Calculated properties

| Compound | Case | Functional | Remark | Oxygen-17 quadrupolar coupling C_Q [MHz] |
|---|---|---|---|---|
| reduced-density amorphous InGaZnO4 (ρ = 5.24 g cm⁻³) | O atom (bonded to 2 Ga and 1 Zn; 3.38 Å from the defect) at interstitial H (charge -1; as H on metal; nearest metals In at 1.7 Å, Ga at 3.1 Å, Ga at 3.5 Å, Zn at 3.7 Å and Ga at 3.7 Å) | HSE06 on r2SCAN geometries | such values missed their lab check; a learned potential made the glass; usually not the lowest form at this charge | 4.72 |